rutile germanium(IV) oxide (space group P42/mnm, tetragonal), Ge vacancy defect (VGe), spin-polarized, total moment 2 μB at charge state -2 and 1 μB at charge state -3 by r²SCAN -> generalised configuration coordinate offset ΔQ between the -2 and -3 charge states 1.89 amu^½ Å, maximum ionic displacement between the -2 and -3 charge states 0.15 Å
alpha-quartz silicon(IV) oxide, complex formed by a N-on-O substitution and a F interstitial defect (N(O)–F(i)), spin-polarized, total moment 1 μB at charge state -1 and 0 μB at charge state -2 by HISS (remark: it has rearranged away from the named sites; the pair isn't bound at some charges) -> generalised configuration coordinate offset ΔQ between the -1 and -2 charge states 12.40 amu^½ Å, maximum ionic displacement between the -1 and -2 charge states 2.09 Å
In on Al's site near the interface of amorphous Al2O3 on amorphous InGa3Zn2O8, 0.0 Å into the amorphous InGa3Zn2O8 from interface 2, at a site bonded to 4 O by HSE06 (remark: one site in one model; a metastable level; involves a charge at which the stack's own anions bond to each other; not converged with the cell's size; this method missed its lab check; includes rebonding) -> mass-weighted structural difference between the equilibrium geometries in charge states +2 and +1 7.1 amu^½ Å
O vacancy near the interface of ZrO2 on SiO2 on Si(001), a-ZrO2 region, 1.8 Å from interface 3 (second interface of SiO2 with ZrO2), 3-fold coordinated to Zr by HSE06 (remark: one site in one model; the glass itself may hold the carrier; a lower structure may be missing; this method missed its lab check; includes rebonding) -> mass-weighted structural difference between the equilibrium geometries in charge states +2 and +1 5.9 amu^½ Å
wurtzite AlN (space group P63mc), Al on N's site, net spin 1 μB at charge +3 and 0 μB at charge +2, in a metastable form at charge +2 by DD-r2SCAN (remark: one charge is never the lowest (negative U)) -> generalised configuration coordinate offset ΔQ between the +3 and +2 charge states 1.76 amu^½ Å, maximum ionic displacement between the +3 and +2 charge states 0.17 Å
beta-trisilicon tetranitride (space group P63/m, hexagonal), complex formed by a C-on-Si substitution and a N vacancy defect (CSi–VN), N site, CN = 3 (Si), d_avg = 1.74 Å, M = 1 μB (q = -2), 0 μB (q = -3), metastable at q = -2 by r²SCAN (remark: it has rearranged away from the named sites; the same atoms are lower as another defect) -> generalised configuration coordinate offset ΔQ between the -2 and -3 charge states 1.68 amu^½ Å, maximum ionic displacement between the -2 and -3 charge states 0.26 Å
Si2N2O (space group Cmc21), Ge on Si's site, net spin 1 μB at charge -1 and 0 μB at charge -2 by HSE06 (remark: one charge is never the lowest (negative U); it has rearranged away from the named sites; the same atoms are lower as another defect) -> generalised configuration coordinate offset ΔQ between the -1 and -2 charge states 10.41 amu^½ Å, maximum ionic displacement between the -1 and -2 charge states 1.14 Å
rutile tin(IV) oxide (space group P42/mnm, tetragonal), C-on-O substitution (CO), magnetic moment 0 μB in charge state +4 and 1 μB in charge state +3, metastable configuration in charge states +4 and +3 by r²SCAN (remark: it has rearranged away from the named sites; one charge is never the lowest (negative U); the same atoms are lower as another defect) -> generalised configuration coordinate offset ΔQ between the +4 and +3 charge states 3.19 amu^½ Å, maximum ionic displacement between the +4 and +3 charge states 0.21 Å
4H-carborundum (space group P63mc, hexagonal), complex formed by an O-on-C substitution and a H interstitial defect (O(C)–H(i)), quasi-cubic (k) C site, total magnetic moment 0 μB for q = +1 and 1 μB for q = 0, metastable configuration for q = +1 by r²SCAN -> generalised configuration coordinate offset ΔQ between the +1 and 0 charge states 1.21 amu^½ Å, maximum ionic displacement between the +1 and 0 charge states 0.25 Å
cubic zinc telluride, Zn vacancy defect (VZn), spin-polarized, total moment 1 μB at charge state -1 and 0 μB at charge state -2 by HSE06 -> generalised configuration coordinate offset ΔQ between the -1 and -2 charge states 3.03 amu^½ Å, maximum ionic displacement between the -1 and -2 charge states 0.13 Å
diamond-cubic germanium (space group Fd-3m, cubic), complex formed by substitutional P and substitutional Sb (PGe–SbGe), spin-polarized, total moment 1 μB at charge state +1 and 0 μB at charge state 0 by HSE06 (remark: one charge is never the lowest (negative U); it has rearranged away from the named sites; the pair isn't bound at some charges) -> generalised configuration coordinate offset ΔQ between the +1 and 0 charge states 6.29 amu^½ Å, maximum ionic displacement between the +1 and 0 charge states 0.90 Å
c-diindium trioxide, complex formed by a Zn-on-In substitution and a H interstitial defect (Zn(In)–H(i)), In site, CN = 6 (O), d_avg = 2.19 Å, M = 1 μB (q = +1), 0 μB (q = 0), metastable at q = 0 by HISS -> generalised configuration coordinate offset ΔQ between the +1 and 0 charge states 3.49 amu^½ Å, maximum ionic displacement between the +1 and 0 charge states 0.28 Å
hexagonal lanthanum sesquioxide, N-on-O substitution (NO), spin-polarized, total moment 2 μB at charge state +3 and 1 μB at charge state +2 by HSE06 (remark: one charge is never the lowest (negative U)) -> generalised configuration coordinate offset ΔQ between the +3 and +2 charge states 4.62 amu^½ Å, maximum ionic displacement between the +3 and +2 charge states 0.39 Å
wurtzite gallium mononitride, complex formed by a F-on-N substitution and a Ge-on-Ga substitution (FN–GeGa), spin-polarized, total moment 0 μB at charge state +3 and 1 μB at charge state +2 by r²SCAN (remark: one charge is never the lowest (negative U); the pair isn't bound at some charges) -> generalised configuration coordinate offset ΔQ between the +3 and +2 charge states 3.83 amu^½ Å, maximum ionic displacement between the +3 and +2 charge states 0.76 Å
diamond (carbon), divacancy (V2) (VC–VC), spin-polarized, total moment 1 μB at charge state +1 and 2 μB at charge state 0 by HISS (remark: the spin is unsure) -> generalised configuration coordinate offset ΔQ between the +1 and 0 charge states 0.36 amu^½ Å, maximum ionic displacement between the +1 and 0 charge states 0.04 Å
zincite (zinc monoxide), Pb-on-Zn substitution (PbZn), spin-polarized, total moment 0 μB at charge state +2 and 1 μB at charge state +1 by HISS -> generalised configuration coordinate offset ΔQ between the +2 and +1 charge states 1.70 amu^½ Å, maximum ionic displacement between the +2 and +1 charge states 0.18 Å